| Compound | System | Theory | Remark | Result |
|---|---|---|---|---|
| interstitial O in amorphous InGaZnO4 | at a site where it rests at charge 0 as a peroxide ion, with O bonded to Ga at 1.95 Å, Ga at 2.16 Å, and O bonded to Zn at 1.99 Å, Ga at 2.03 Å | HISS | a learned potential made the glass; not checked against measurements, and a related check on crystals missed; one site in one model; includes a lasting rearrangement of the glass | (0/2-) defect level below the bottom of the conduction band 0.83 eV; (0/2-) defect level above the top of the valence band 2.72 eV |
| a-Ga-Zn-O (Ga:Zn = 2:1) containing an O_i defect | at a site where it rests at charge 0 as a peroxide ion, with O bonded to Ga at 1.89 Å, Zn at 2.10 Å, and O bonded to Ga at 1.95 Å, Zn at 2.16 Å, Zn at 2.22 Å | DFT (r2SCAN) | a learned potential made the glass; not checked against measurements, and a related check on crystals missed; the RPA puts such levels lower in energy; one site in one model; includes a lasting rearrangement of the glass | (0/2-) defect level below the bottom of the conduction band 1.48 eV |
| N on O's site in amorphous In-Ga-Zn oxide (In:Ga:Zn = 2:1:2) | at an O site originally bonded to Ga at 1.94 Å, Zn at 1.98 Å, Zn at 1.99 Å, In at 2.22 Å | DFT (r2SCAN) | a learned potential made the glass; not checked against measurements, and a related check on crystals missed; the RPA puts such levels lower in energy; one site in one model; includes a lasting rearrangement of the glass | (+/-) defect level below the bottom of the conduction band 0.49 eV |
| N_O in amorphous In-Ga-Zn-O (In:Ga:Zn = 3:1:1) | original O-site coordination: 1 Zn + 2 In at 1.92, 2.06 and 2.08 Å, respectively | HISS | a learned potential made the glass; not checked against measurements, and a related check on crystals missed; a single hole may be bound too weakly; one site in one model | (+/0) defect level below the bottom of the conduction band 1.24 eV; (0/-) defect level below the bottom of the conduction band 0.76 eV; (+/0) defect level above the top of the valence band 1.79 eV; (0/-) defect level above the top of the valence band 2.27 eV |
| N on O's site in amorphous In2O3 | at an O site originally bonded to In at 2.12 Å, In at 2.15 Å, In at 2.17 Å, In at 2.47 Å | DFT (r2SCAN) | a learned potential made the glass; not checked against measurements, and a related check on crystals missed; a single hole may be bound too weakly; one site in one model | (0/-) defect level below the bottom of the conduction band 0.17 eV; (0/-) defect level above the top of the valence band 0.92 eV |
| a-In-Ga-O (In:Ga = 1:2) containing an O_i defect | peroxide configuration when the defect charge is 0, one O coordinated by two Ga (1.97, 1.99 Å), the other by Ga (2.13 Å) and In (2.23 Å) | HSE06 (relaxed in HSE06) | a learned potential made the glass; not checked against measurements, and a related check on crystals missed; one site in one model | (0/-) defect level below the bottom of the conduction band 0.51 eV; (-/2-) defect level below the bottom of the conduction band 1.54 eV; (0/2-) defect level above the top of the valence band 2.00 eV; (0/-) defect level above the top of the valence band 2.52 eV; (-/2-) defect level above the top of the valence band 1.49 eV |
| N on O's site in amorphous In-Ga oxide (In:Ga = 1:1) | at an O site originally bonded to Ga at 1.89 Å, Ga at 1.92 Å, In at 2.16 Å, Ga at 2.20 Å | hybrid DFT (HSE06) | a learned potential made the glass; not checked against measurements, and a related check on crystals missed; a single hole may be bound too weakly; one site in one model; includes a lasting rearrangement of the glass | (+/0) defect level below the bottom of the conduction band 0.76 eV; (+/0) defect level above the top of the valence band 2.05 eV |
| interstitial O in amorphous In-Ga-Zn-O with an In:Ga:Zn atomic ratio of 1:3:6 | at a site where it rests at charge 0 as a peroxide ion, with O bonded to Zn at 2.04 Å, In at 2.27 Å, Zn at 2.34 Å, and O bonded to Zn at 1.99 Å, Zn at 2.12 Å | HSE06 (relaxed in HSE06) | a learned potential made the glass; not checked against measurements, and a related check on crystals missed; the RPA puts such levels lower in energy; one site in one model | (0/2-) defect level below the bottom of the conduction band 1.10 eV |
| interstitial O in amorphous In-Ga-Zn oxide (In:Ga:Zn = 1:1:2) | at a site where it rests at charge 0 as a peroxide ion, with O bonded to Zn at 1.98 Å, In at 2.30 Å, In at 2.33 Å, and O bonded to Zn at 2.05 Å, Zn at 2.30 Å | HISS | a learned potential made the glass; not checked against measurements, and a related check on crystals missed; one site in one model | (0/2-) defect level below the bottom of the conduction band 1.76 eV; (0/2-) defect level above the top of the valence band 1.58 eV |
| N_O in amorphous In-Ga oxide (In:Ga = 1:5) | O site, originally CN = 3 with r(O–Ga) = 1.87, 1.91, 1.92 Å | hybrid DFT (HSE06) | a learned potential made the glass; not checked against measurements, and a related check on crystals missed; a single hole may be bound too weakly; one site in one model | (+/0) defect level below the bottom of the conduction band 0.79 eV; (0/-) defect level below the bottom of the conduction band 0.64 eV; (+/0) defect level above the top of the valence band 2.40 eV; (0/-) defect level above the top of the valence band 2.55 eV |
| h-BN (monolayer, free-standing), defect: Cd_B | - | dielectric-dependent range-separated hybrid r2SCAN | the electrons may not be bound; the conduction band edge is a weakly bound state; such values missed their lab check | (-/2-) defect level below the bottom of the conduction band 0.00 eV |
| N_O in amorphous In-Ga oxide (In:Ga = 2:1) | original O-site coordination: 1 Ga + 2 In at 1.83, 2.11 and 2.19 Å, respectively | HSE06 (relaxed in HSE06) | a learned potential made the glass; not checked against measurements, and a related check on crystals missed; the RPA puts such levels lower in energy; one site in one model | (+/-) defect level below the bottom of the conduction band 0.66 eV |
| an O vacancy in amorphous In-Ga-Zn oxide (In:Ga:Zn = 2:1:1) | 171-atom sample no. 3 | HISS | a learned potential made the glass; not checked against measurements | (+2/0) charge transition level below the conduction band minimum, between the most stable site of each charge state -0.04 eV |
| self-trapped holes (a peroxide at charge +2) in amorphous In-Ga oxide (In:Ga = 3:1) | on atoms within a few Å of an O site at the top of the valence band, originally bonded to Ga at 1.82 Å, In at 2.06 Å, In at 2.10 Å | DD-PBE0 | a learned potential made the glass; not checked against measurements, and a related check on crystals missed; one site in one model | (2+/0) defect level below the bottom of the conduction band 1.30 eV; (2+/0) defect level above the top of the valence band 1.72 eV |
| a-In-Zn-O (In:Zn = 2:1) containing an H_i defect | simulation cell of 168 atoms, sample ID 5 | HISS | a learned potential made the glass; not checked against measurements | (+1/-1) transition level below the conduction band minimum (most stable site for each charge state, hydride only for charge -1) -0.75 eV; (+1/-1) charge transition level below the conduction band minimum, between the most stable site of each charge state -0.75 eV |
| oxygen interstitial in a-Ga2O3 | at a site where it rests at charge 0 as a peroxide ion, with O bonded to Ga at 2.14 Å, Ga at 2.16 Å, and O bonded to Ga at 1.84 Å | DD-PBE0 | a learned potential made the glass; not checked against measurements, and a related check on crystals missed; a single hole may be bound too weakly; one site in one model | (0/-) defect level below the bottom of the conduction band 1.76 eV; (-/2-) defect level below the bottom of the conduction band 2.77 eV; (0/-) defect level above the top of the valence band 3.17 eV; (-/2-) defect level above the top of the valence band 2.15 eV |
| interstitial O in amorphous In-Ga-Zn oxide (In:Ga:Zn = 4:2:3) | at a site where it rests at charge 0 as a peroxide ion, with O bonded to In at 2.11 Å, In at 2.29 Å, and O bonded to In at 2.17 Å, In at 2.21 Å | HSE06 (relaxed in HSE06) | a learned potential made the glass; not checked against measurements, and a related check on crystals missed; one site in one model | (0/-) defect level below the bottom of the conduction band 0.32 eV; (-/2-) defect level below the bottom of the conduction band 0.85 eV; (0/2-) defect level above the top of the valence band 1.68 eV; (0/-) defect level above the top of the valence band 1.95 eV; (-/2-) defect level above the top of the valence band 1.41 eV |
| F_O in amorphous In-Ga-Zn-O (In:Ga:Zn = 4:1:1) | first coordination shell of the O site before defect formation: Ga 1.98 Å, Zn 2.05 Å, In 2.11 Å, In 2.21 Å | HSE06 (relaxed in HSE06) | a learned potential made the glass; not checked against measurements; one site in one model; may include the glass's own relaxation | (+/-) defect level below the bottom of the conduction band -0.75 eV |
| V_O in amorphous Ga-Zn-O (Ga:Zn = 1:5 at. ratio) | simulation cell of 150 atoms, sample ID 5 | HISS | a learned potential made the glass; not checked against measurements | (+2/0) charge transition level below the conduction band minimum, between the most stable site of each charge state 0.49 eV |
| N_O in amorphous In-Ga-Zn-O (In:Ga:Zn = 3:2:1) | first coordination shell of the O site before defect formation: Ga 1.88 Å, Zn 1.98 Å, In 2.36 Å, In 2.58 Å | HISS | a learned potential made the glass; not checked against measurements, and a related check on crystals missed; a single hole may be bound too weakly; one site in one model | (+/0) defect level below the bottom of the conduction band 1.43 eV; (0/-) defect level below the bottom of the conduction band 1.37 eV; (+/0) defect level above the top of the valence band 1.88 eV; (0/-) defect level above the top of the valence band 1.94 eV |
| an O vacancy holding two H in amorphous In-Ga-Zn oxide (In:Ga:Zn = 1:4:1) | mean over sites | DD-PBE0 | a learned potential made the glass; not checked against measurements | (2+/0) defect level below the bottom of the conduction band 0.31 eV; E_CBM − ε(+2/0), with any energy-lowering hop made in each charge state 0.37 eV |
| N on O's site in amorphous In-Ga-Zn oxide (In:Ga:Zn = 1:1:4) | at an O site originally bonded to Zn at 1.94 Å, Zn at 1.99 Å, Zn at 2.01 Å, Zn at 2.02 Å | DD-PBE0 | a learned potential made the glass; not checked against measurements, and a related check on crystals missed; a single hole may be bound too weakly; one site in one model; may include the glass's own relaxation; includes a lasting rearrangement of the glass | (+/0) defect level below the bottom of the conduction band 1.11 eV; (+/0) defect level above the top of the valence band 2.19 eV |